Calculated properties

Within GGA-PBEsol, a (100) film of Fe3Ir8 (about 8 Å thick ({510} on the underlying cubic axes), with Rh for the outermost Ir) is found to have a mean nearest-neighbour distance of 2.564 angstrom, a thickness t measured between outermost atomic centres of 7.486 angstrom and a dNN between a substituted site and the rest of the film of 2.559 angstrom.
The (11-20) surface of PtCuAl3 (space group P3m1) (8.4 Å film) was studied in r²SCAN, where its mean nearest-neighbour distance equals 2.480 angstrom, its slab thickness d between the centres of the outermost atoms equals 6.454 angstrom and its minimum interatomic distance equals 2.443 angstrom.
Within r²SCAN, the (001) surface of VIr2Al8 (space group Immm) (11.1 Å film) is found to have a mean nearest-neighbour distance of 2.529 angstrom, a slab thickness d between the centres of the outermost atoms of 9.567 angstrom and a minimum interatomic distance of 2.456 angstrom.
Within GGA-PBEsol, La₂RuCo₃ (101̄0) (space group P6₃/mmc) (4.4 Å thick film) is found to have a mean nearest-neighbour distance of 2.516 angstrom, a slab thickness d between the centres of the outermost atoms of 3.469 angstrom and a minimum interatomic distance of 2.253 angstrom.
The (001) surface of Cu2ZrTe3 (space group C2/m) (14.3 Å film) was studied in r²SCAN, where its mean nearest-neighbour distance equals 2.599 angstrom, its slab thickness d between the centres of the outermost atoms equals 12.72 angstrom and its minimum interatomic distance equals 2.544 angstrom.
YAlN₂ (100) (space group Pna2₁) (11.9 Å thick film) was studied in HSE, where its mean nearest-neighbour distance equals 1.928 angstrom, its slab thickness d between the centres of the outermost atoms equals 10.48 angstrom and its minimum interatomic distance equals 1.771 angstrom.
A (001) film of SrCa4Au2 (about 8 Å thick (on the ordered crystal's own axes), with Ba for the outermost Ca) was studied in GGA-PBEsol, where its mean nearest-neighbour distance equals 3.041 angstrom, its thickness t measured between outermost atomic centres equals 8.073 angstrom and its dNN between a substituted site and the rest of the film equals 3.188 angstrom.
The (100) surface of Ba2ScO4 (space group I4/mmm) (6.2 Å film) was studied in r²SCAN, where its mean nearest-neighbour distance equals 2.248 angstrom, its slab thickness d between the centres of the outermost atoms equals 4.322 angstrom and its minimum interatomic distance equals 2.015 angstrom.
Within r²SCAN, LaTa₂Ru₃ (110) (space group P4/mmm) (6.6 Å thick film) is found to have a mean nearest-neighbour distance of 2.703 angstrom, a slab thickness d between the centres of the outermost atoms of 5.620 angstrom and a minimum interatomic distance of 2.541 angstrom.
The (001) surface of IrN2 (space group P21/c) (6.9 Å film) was studied in r²SCAN, where its mean nearest-neighbour distance equals 1.525 angstrom, its slab thickness d between the centres of the outermost atoms equals 5.527 angstrom and its minimum interatomic distance equals 1.252 angstrom.
In₃AlN₃P (112̄0) (space group P3m1) (3.5 Å thick film) was studied in r²SCAN, where its mean nearest-neighbour distance equals 2.004 angstrom, its slab thickness d between the centres of the outermost atoms equals 3.294 angstrom and its minimum interatomic distance equals 1.787 angstrom.
Within r²SCAN, the (110) surface of V4CrMn3 (space group P4/mmm) (4.0 Å film) is found to have a mean nearest-neighbour distance of 2.285 angstrom, a slab thickness d between the centres of the outermost atoms of 1.933 angstrom and a minimum interatomic distance of 2.265 angstrom.
A (110)-oriented film of ScTiCo₂ (thickness ~8 Å, Lu replacing the outermost Sc atoms) was studied in GGA-PBEsol, where its mean nearest-neighbour distance equals 2.464 angstrom, its thickness t measured between outermost atomic centres equals 7.079 angstrom and its dNN between a substituted site and the rest of the film equals 2.801 angstrom.
Within r²SCAN, the (11-20) surface of TlCdAsBr6 (space group P312) (6.9 Å film) is found to have a mean nearest-neighbour distance of 2.560 angstrom, a slab thickness d between the centres of the outermost atoms of 6.450 angstrom and a minimum interatomic distance of 2.381 angstrom.
Within r²SCAN, Hf₂ZrNbN₄ (100) (space group I4̄m2) (6.7 Å thick film) is found to have a mean nearest-neighbour distance of 2.171 angstrom, a slab thickness d between the centres of the outermost atoms of 4.738 angstrom and a minimum interatomic distance of 2.022 angstrom.
Bi₃SeS₃ (010) (space group P2₁/m) (3.8 Å thick film) was studied in GGA-PBEsol, where its mean nearest-neighbour distance equals 2.590 angstrom, its slab thickness d between the centres of the outermost atoms equals 2.108 angstrom and its minimum interatomic distance equals 2.504 angstrom.
LaYIrGa (010) (space group Amm2) (4.2 Å thick film) was studied in r²SCAN, where its mean nearest-neighbour distance equals 2.632 angstrom, its slab thickness d between the centres of the outermost atoms equals 3.161 angstrom and its minimum interatomic distance equals 2.521 angstrom.
Within GGA-PBEsol, a (110)-oriented film of ScSbSe (film thickness ~11 Å, plane indexed on the ordered lattice, Y replacing the outermost Sc atoms) is found to have a mean nearest-neighbour distance of 2.743 angstrom, a thickness t measured between outermost atomic centres of 8.377 angstrom and a dNN between a substituted site and the rest of the film of 2.675 angstrom.
Within r²SCAN, oP10-chromium tetraboride (001) (5.7 Å thick film) is found to have a mean nearest-neighbour distance of 1.751 angstrom, a slab thickness d between the centres of the outermost atoms of 4.072 angstrom and a minimum interatomic distance of 1.658 angstrom.
The (001) surface of Ti2NbPt3 (space group Imma) (11.8 Å film) was studied in r²SCAN, where its mean nearest-neighbour distance equals 2.742 angstrom, its slab thickness d between the centres of the outermost atoms equals 10.10 angstrom and its minimum interatomic distance equals 2.707 angstrom.
Within r²SCAN, the (11-20) surface of LaNbSi3 (space group P63/mmc) (6.2 Å film) is found to have a mean nearest-neighbour distance of 2.527 angstrom, a slab thickness d between the centres of the outermost atoms of 5.714 angstrom and a minimum interatomic distance of 2.343 angstrom.
The (100) surface of Cu2O (space group Cmcm) (5.5 Å film) was studied in r²SCAN, where its mean nearest-neighbour distance equals 1.824 angstrom, its slab thickness d between the centres of the outermost atoms equals 3.949 angstrom and its minimum interatomic distance equals 1.784 angstrom.
Within GGA-PBEsol, InSbTe₂ (112̄0) (space group R3m) (4.3 Å thick film) is found to have a mean nearest-neighbour distance of 2.876 angstrom, a slab thickness d between the centres of the outermost atoms of 2.422 angstrom and a minimum interatomic distance of 2.785 angstrom.
Sc₃Pt₂In (110) (space group P4/mmm) (9.3 Å thick film) was studied in r²SCAN, where its mean nearest-neighbour distance equals 2.774 angstrom, its slab thickness d between the centres of the outermost atoms equals 7.327 angstrom and its minimum interatomic distance equals 2.609 angstrom.